First-principles data

When Hf5W in P4/mmm is calculated with r2SCAN+SOC, the cell volume per atom is 21.1 Å^3/atom.

When AlMnRuW in F4̄3m, no. 216 is calculated with GGA-PBEsol, the elastic stiffness c44 is 133.3 GPa, the polycrystalline Poisson's ratio ν (Hill average) is 0.289, the speed of sound (longitudinal, polycrystalline) is 6.253 km/s, the speed of sound (shear waves, polycrystal) is 3.408 km/s and the Debye temperature from elastic wave velocities is 478.8 K.

When Br₂Cl₂Pt in P2/m, no. 10 is calculated with DFT-LDA, the minimum optical phonon frequency ω_min at the Γ point (imaginary modes negative) is 84.62 cm-1.

We ran r²SCAN on Fe₆GeTl in P4/mmm, no. 123 and found that its minimum optical phonon frequency ω_min at the Γ point (imaginary modes negative) is 100.5 cm-1.

When Au₂MgO₄ in I4₁/a, no. 88 is calculated with r²SCAN (remark: without LO-TO splitting), the highest Γ-point phonon frequency is 627 cm-1.

We ran AM05 on AuNTiZr₂ in P4/mmm, no. 123 (with the lattice vectors of Zr₂VAuN) and found that its magnetic moment per atom is 0.08 μB/atom.

When InO₃Y in Pnma, no. 62 (biaxial ε∥ = +3%, (001) plane) is calculated with HSE, the computed smallest valence-to-conduction band gap at the same k-point is 4.040 eV, the energy difference ΔE with respect to the unstrained lattice is 18.77 meV/atom and the avg. in-plane stress (+ = tension) is 7.484 GPa.

We ran GGA-PBEsol on Al₂RuW in I4/mmm, no. 139 (with the lattice vectors of WRuNi₂) and found that its resistivity–mean free path product in the basal plane is 6.021 10⁻¹⁶ Ω m² and its bulk resistivity × MFP, c direction is 6.815 10⁻¹⁶ Ω m².

When InGa2AlSb4 in Cm is calculated with r²SCAN, the cell volume per atom is 30.5 Å^3/atom.

We ran r²SCAN on GeIn₂MgO₆ in R3, no. 146 and found that its E_f is -2.06 eV atom⁻¹.

When Ga₆Si₅ in R3̄c, no. 167 (with the lattice vectors of Al₆Si₅) is calculated with r2SCAN+D3(BJ)-ATM, the computed smallest valence-to-conduction band gap at the same k-point is 0.466 eV.

When ordered SrS₀.₂Se₀.₈ in I4/mmm, no. 139 (external pressure of 1 GPa) is calculated with r²SCAN, the minimum optical phonon frequency ω_min at the Γ point (imaginary modes negative) is 43.98 cm-1.

When S₃Sc₂ in C2/m, no. 12 is calculated with r²SCAN, the shortest bond length from Sc to its first coordination sphere is 2.457 Å and the longest Sc–X distance (X = first-shell neighbor) is 2.735 Å.

When Ca₅SSeTe₃ in Cm, no. 8 is calculated with GGA-PBEsol (remark: without LO-TO splitting), the highest Γ-point phonon frequency is 225 cm-1.

We ran MACE-MPA-0 (machine-learned potential) on NbIrPb in F-43m and found that its Voigt–Reuss–Hill shear modulus is 56.25 GPa, its E_VRH is 151.0 GPa, its elastic stiffness c11 is 227.1 GPa, its elastic stiffness c12 is 126.2 GPa, its elastic stiffness c44 is 60.49 GPa and its polycrystalline Poisson's ratio ν (Hill average) is 0.343.

When GaNV₂Zr in Cmcm, no. 63 is calculated with GGA-PBEsol, the E_f is -0.83 eV atom⁻¹.